Calculated properties

amorphous SiO2 with 4.1 OH per nm², reaction O-H* + RuO4 → O-RuO3(OH)* at a full inhibitor layer of benzotriazole (bound by benzotriazole + OH* → C6H4N3* + H2O; 2.1 per nm²), less one molecule per cell,, 1.45 nm² cell, gas at 10 Pa / transition-state theory on r2SCAN+rVV10 (remark: not checked against measurements; one patch of a glass that a learned potential made; the product can fall back, so it assumes a further step that takes 1 s; the reference layer relaxed to a lower form; the slab has a lower form; with estimated vibrations) / log10 of the net rate per site in s⁻¹, ignoring competing reactions (150 °C) -20.0 / log10 of the net rate per site in s⁻¹, ignoring competing reactions (250 °C) -18.5 / log10 of the net rate per site in s⁻¹, ignoring competing reactions (350 °C) -17.5
a-Si<sub>3</sub>N<sub>4</sub> with 4.3 NH<sub>2</sub>/nm² and 4.3 NH/nm², reaction [C5H7O2]* + Ru(chd)(CO)3 → [C5H7O2]Ru(chd)(CO)2* + CO (Ru(chd)(CO)3 = tricarbonyl(1,3-cyclohexadiene)ruthenium) at a full inhibitor layer of acetylacetone (enol) (bound by Hacac + NH2* → C5H7O2* + NH3; 3.4 per nm²), 1.16 nm² cell, gas at 10 Pa / transition-state theory on optB88-vdW//r2SCAN+rVV10 (remark: not checked against measurements; its edge-sharing tetrahedra may be unusually reactive; no saddle was found; one patch of a glass that a learned potential made; the products lie above the transition state; the slab has a lower form; with estimated vibrations) / log10 of the net rate per site in s⁻¹, ignoring competing reactions (150 °C) -7.2 / log10 of the net rate per site in s⁻¹, ignoring competing reactions (250 °C) -5.8 / log10 of the net rate per site in s⁻¹, ignoring competing reactions (350 °C) -4.9